Crystal & Symmetry & Method & Electron effective mass m* [m_e] \\
\hline
RuHBr$_{4}$ & #15 & r²SCAN+rVV10 & 21.00 \\
Ga$_{9}$K$_{2}$Cs & #119 & r²SCAN & 0.49 \\